Simulation summary

(110)-oriented NbTaTi2C4 surface (space group P4mm, No. 99), d_slab = 6.6 Å by GAM → density of states within about 0.2 eV of the Fermi energy 0.240 states/eV per atom
CaRbSb, (100)-oriented slab, roughly 11 Å in thickness, outermost Ca sites occupied by Sr by hybrid DFT (HSE06) → computed minimum direct band gap 1.514 eV
Al3Sc9O2 (space group P-3m1, No. 164), Co_Al (site 1 of 2), 11.1% Co-doped by hybrid DFT (HSE06) → total spin magnetic moment of the cell 9.701 μ_B, largest local magnetic moment (spin contribution) 2.080 μ_B
Y2NiGe6 (space group Amm2), (010) surface, 4.0 Å film by DFT (r2SCAN) → vacuum work function 4.5 eV
(11-20)-oriented W2NbZrN4 surface (space group P-6m2, No. 187), d_slab = 4.4 Å by hybrid DFT (HSE06) (remark: doubtful: it includes the strain energy of another functional's geometry) → surface energy 2.1 J m⁻²
Ni12Sc2P7 (space group P-6, No. 174), Hf_Sc (15-fold site), 1 of 4 replaced by DFT-PBEsol → ΔE_sub 0.5 eV
GaInYN3 (space group P2_1, No. 4) by DFT-PBEsol → bulk modulus K 141 GPa
GaIn5As2Sb4 (space group P1, No. 1), Ga_Sb^{×} (site 4 of 4), 36-site supercell by DFT (r2SCAN) → average displacement of first-nearest-neighbor atoms away from the defect site -0.159 angstrom, max. displacement of host atoms 0.259 angstrom
Ir2Mg2Si (space group C2/m, No. 12), Ag_Ir, 1 of 12 replaced by DFT-PBEsol → density of states within about 0.4 eV of the Fermi energy 0.372 states/eV per atom
(110)-oriented NiMnN2 surface (space group I-42d, No. 122), d_slab = 9.0 Å by rev-vdW-DF2 (remark: doubtful: it includes the strain energy of another functional's geometry) → surface energy 1.6 J m⁻²
calcium zirconate, (010)-oriented slab, thickness: approx. 10 Å, indexing: ordered cell, substitution: Zn for outermost Ca by DFT (r2SCAN) → ionization potential (IP) 6.2 eV
InFeZr2 (space group P4/mmm, No. 123) by DFT (r2SCAN) (remark: doubtful: it relaxed to a cell whose proportions differ from the given one's by over 8%) → frequency of the lowest Γ-point optical mode (negative values denote imaginary frequencies) 100.8 cm-1